Simulation summary

formula & symmetry & system & functional & result \\
\hline
ordered Hf0.5Zr0.5O2 & Pc & complex of tantalum substituting for hafnium and a hydrogen interstitial (Ta_Hf–H_i), long-range-ordered alloy & hybrid DFT (HSE06) & pairing energy (positive means attraction) for Ta_Hf^{+} + H_i^{+} ⇌ (Ta_Hf-H_i)^{2+} -0.12 eV; pairing energy (positive means attraction) for Ta_Hf^{+} + H_i^{-} ⇌ (Ta_Hf-H_i)^{0} 0.36 eV; pairing energy (positive means attraction) for Ta_Hf^{0} + H_i^{-} ⇌ (Ta_Hf-H_i)^{-} 0.25 eV; pairing energy (positive means attraction) for Ta_Hf^{-} + H_i^{-} ⇌ (Ta_Hf-H_i)^{2-} 0.41 eV \\
diamond cubic Si & Fd-3m & N on Si's site next to a vacancy of Si & hybrid DFT (HSE06) & pairing energy (positive means attraction) for EF at the VBM 1.91 eV; pairing energy (positive means attraction) for EF at midgap 2.42 eV; pairing energy (positive means attraction) for neutral pair from neutral constituents 2.42 eV \\
zinc-blende indium phosphide & - & complex of oxygen substituting for phosphorus and silicon substituting for indium (O_P–Si_In) & hybrid DFT (HSE06) & pairing energy (positive means attraction) for EF at the VBM 0.28 eV; pairing energy (positive means attraction) for EF at midgap 0.28 eV; pairing energy (positive means attraction) for EF at the CBM 1.18 eV; pairing energy (positive means attraction) for neutral pair from neutral constituents 1.18 eV \\
β-silicon nitride & P63/m & complex of oxygen substituting for nitrogen and a nitrogen-site vacancy (O_N–V_N) & hybrid DFT (HSE06) & pairing energy (positive means attraction) for O_N^{+} + V_N^{+} ⇌ (O_N-V_N)^{2+} -0.31 eV; pairing energy (positive means attraction) for O_N^{+} + V_N^{-} ⇌ (O_N-V_N)^{0} 1.54 eV \\